Calculated properties

Task: estimate the DD-RSH-CAM result for a native Sc interstitial (Sc_i) in Ca1 O4 Sc2 (Cmcm, orthorhombic).
Answer: (3+/2+) level relative to the valence band maximum 5.42 eV and (3+/2+) level's depth below the conduction band minimum 0.49 eV